Compound  Symmetry  Case  Theory  Cubic forces at classical thermal displacements percent of harmonic  Four phonon percent of heat carrying phonons scattering  Tunnelling percent of conductivity
RuCaO<sub>4</sub>  Pbcn  for T = 600 K  r2SCAN meta-GGA  22  24  41
LaHfSbO6  P-31c  at 300 K  r2SCAN meta-GGA  14  4  5
Nb3O7F  Cm  at 600 K  r2SCAN meta-GGA  20  19  23
PtFeHf<sub>2</sub>Sb<sub>2</sub>  I-42d  for T = 300 K  r2SCAN meta-GGA  12  3  2
Zn<sub>3</sub>Ca<sub>3</sub>Te<sub>2</sub>O<sub>12</sub>  Ia-3d  for T = 300 K  r2SCAN meta-GGA  15  4  18
CuAlP2S6  R3  at 600 K  r²SCAN+rVV10  23  17  9
magnesium sulfide (MgS)  P6<sub>3</sub>mc  for T = 300 K  r2SCAN meta-GGA  21  11  2
IrMgBiO<sub>6</sub>  P-31c  for T = 600 K  r2SCAN meta-GGA  20  13  15